compound & system & method & remark & Cl 2p3/2 binding energy shift relative to Cl bonded to Hf in gas-phase HfCl$_{4}$ [eV] & initial-state term of ΔE$_{B}$(Cl 2p3/2) relative to Cl attached to Hf in HfCl$_{4}$ gas [eV] & Cl 2p3/2 core-level shift minus its initial-state part, relative to Cl bonded to Hf in gas-phase HfCl$_{4}$ [eV] \\
\hline
amorphous Al$_{2}$O$_{3}$ with a surface fluorine density of 7.2 nm⁻² & Cl atom (bonded to Hf; one of 4 alike) of intact adsorbed HfCl4, at a coverage of 0.90/nm² & r2SCAN ΔSCF on r2SCAN+rVV10 geometries & not checked against measurements; one small patch, and a learned potential made the glass; the surface is metastable, as it has a lower form; at best metastable, as a reacted form is lower & -1.54 & -0.65 & -0.89 \\